{"formula": "regular O atom (as a self-trapping site) near the interface of SiO2 on Si3N4", "case": "interface 1, depth 2.5 Å into a-SiO2, 2 silicon neighbors", "xc": "TASK", "remark": "one site in one model; shallow levels aren't counted", "stable charge across the gap of amorphous Si3N4 [e]": 0.00}